Q: What does rev-vdW-DF2 give for the conversion of Ru(PF<sub>3</sub>)* to PF<sub>3</sub>* and Ru* on the oxygen-covered (9.8 atoms/nm²) (0001) face of ruthenium (slab cell with a surface area of 1.02 nm²) (remark: this method puts whole depositions too far uphill; the layer rearranges into a higher form than its reference, and a lower one may exist)?
A: The reaction energy at infinite separation of the adsorbed species is 0.09 eV.

Q: What does PBEsol + Boltzmann transport give for fcc Cu(111) under a thin melt-quenched Ta layer (layer of 26 atoms per nm², mean of 2 samples, 89 Å² surface cell) (remark: the same calculation in r2SCAN missed its lab check; a learned potential made the layer; so thin a layer can crystallize, which makes the result depend on the cell)?
A: The diffuse scattering fraction 1 - p (0 for specular scattering) is 0.867 and the (ρ − ρ<sub>bulk</sub>)·d per surface of a thick film is 10.01 μΩ cm nm.

Task: estimate the RPBE result for the (311) twin boundary in NiSi of MnP structure type (remark: not checked against measurements).
Answer: γ<sub>GB</sub> 0.924 J m-2

Q: What does HSE06 on r2SCAN+rVV10 geometries give for perovskite SrTiO3 with 1 Mg for Ti and 2 Ta for Ti in 4 formula units (lowest arrangement found, stress-free, space group P-1) (remark: not checked against measurements; its symmetry isn't settled)?
A: The theoretical band-gap energy is 3.2 eV.

Q: What does HSE06 (partly with r2SCAN force constants) + Boltzmann transport (3- and 4-phonon and isotope scattering) give for cubic BN (at 300 K within the relaxation time approximation)?
A: The vibrational frequency below which modes carry 10% of the phonon heat flux is 2.7 THz, the vibrational frequency below which modes carry 50% of the phonon heat flux is 11 THz and the vibrational frequency below which modes carry 90% of the phonon heat flux is 20 THz.

Task: estimate the r²SCAN result for N on Ge's site next to interstitial H in diamond-cubic Ge (space group Fd-3m) (in its lowest form at each charge) (remark: unreliable, as a carrier is only weakly bound).
Answer: dΔE_f/dε for (001) in-plane biaxial strain (positive in tension), q = -1, ε<sub>F</sub> = 0 at the VBM 28 meV/%, lowest slope of formation energy vs. tensile strain among defect orientations, uniaxial stress along [110], charge -1, Fermi level at the valence band maximum -19 meV/% and maximum strain derivative of the defect formation energy over orientations, uniaxial tension along [110], charge state -1, Fermi level at the VBM 46 meV/%

Task: estimate the r2SCAN+rVV10//rev-vdW-DF2 result for loss of hydrogen to the surface, cyclo[CH(SiH<sub>3</sub>)CHCHCHCH]* → cyclo[CH(SiH<sub>2</sub>)CHCHCHCH]* + H*, on Ru/Si-terminated CsCl-type RuSi(110) (remark: the same calculation in rev-vdW-DF2 missed its lab check; it probably has a faster way to split).
Answer: transition-state energy relative to the adsorbed reactant 0.33 eV and E<sub>TS</sub> relative to the gas-phase reactant -2.37 eV

Task: estimate the transition-state theory on r2SCAN+rVV10 result for the reaction Si-H* + Si2H6 → Si-SiH2(SiH3)* + H2 on Si(110) slab with one H adsorbed on each Si atom of the top layer (1.25 nm² periodic slab, gas held at 10 Pa) (remark: this method missed its lab check on sticking probabilities; with estimated vibrations).
Answer: log₁₀ of the Arrhenius prefactor for the surface reaction starting from the adsorbed state, in s⁻¹, at 250 °C 12.0 and log10 of the rate constant from the adsorbed state in s⁻¹ at 250 °C -11.8

Q: What does r2SCAN ΔSCF on HSE06 geometries give for a Si atom (bonded to 4 O at 1.59 to 1.61 Å; 6.1 Å into the amorphous SiO2 from the interface) in a stack of model 2 of the amorphous HfO<sub>2</sub>/amorphous SiO<sub>2</sub> heterostructure (remark: atoms' shifts narrowly missed their lab check; one small model of the interface; the frozen core made Si's shifts 12% too large in test molecules)?
A: The Si 2p binding energy shift relative to the average inside the amorphous SiO<sub>2</sub> is -0.04 eV.

Task: estimate the r2SCAN on r2SCAN+rVV10 geometries result for a substrate-free HfO<sub>2</sub> film 12 cation layers thick, cut parallel to the (110) plane of the monoclinic P21/c crystal (bare surfaces) (remark: not checked against measurements).
Answer: surface energy γ (mean of both faces) 1.7 J m-2, E<sub>rel</sub> (reference: bulk monoclinic P21/c) 327.8 meV per cation and absolute vacuum-level difference between the two surfaces 0.00 eV

Task: estimate the LAK on r2SCAN geometries result for an O atom (neighbours Ga at 1.86 Å (which has 5 O), In at 2.04 Å (5 O), In at 2.14 Å (6 O); H at 2.26 Å; 2.26 Å from the defect) at interstitial H (charge -1; as H on metal; nearest metals Ga at 1.5 Å, Ga at 2.1 Å, In at 2.8 Å, Ga at 2.8 Å and In at 2.9 Å) in non-crystalline In-Ga oxide of metal composition In:Ga = 1:2 (remark: such values missed their lab check; a learned potential made the glass; usually not the lowest form at this charge).
Answer: ¹⁷O NMR quadrupolar coupling parameter C_Q 5.61 MHz and η (EFG) 0.50

Task: estimate the ωB97M-V/SMD//B3LYP-D4 result for the rupture of the silicon–silicon bond in a SiH(SiH<sub>3</sub>)<sub>2</sub>-SiH<sub>3</sub> cluster representing silicon by HF together with acetic acid in aqueous medium (3 additional explicit water molecules, 1 M preassociated etchant, associative pathway) (remark: this method missed its lab check).
Answer: Gibbs free energy of activation ΔG‡ at 25 °C for the greatest climb from the reactants or any previously reached minimum 124.5 kJ mol⁻¹ and log10(k<sub>Eyring</sub>/s⁻¹) per bond at 25 °C with 1 mol/L pre-associated etchant -9.0